Calculated properties

formula  symmetry  system  functional  result
MgAl  Cmmm  on the lattice of MgZn  DFT-LDA  density of states within about 0.4 eV of the Fermi energy 0.371 states/eV per atom; direction-averaged ωp 8.792 eV; ⟨ρλ⟩ (orientational average) 7.909 10⁻¹⁶ Ω m²
intermetallic Ca4NiPt3Ga2  Cm  -  r2SCAN meta-GGA  density of states within about 0.4 eV of the Fermi energy 0.442 states/eV per atom; ω_max(Γ) of the simulation cell 240.2 1/cm; mixing energy relative to Ca2Ni2Ga and Ca2Pt2Ga in the Immm structure -7.121 meV atom⁻¹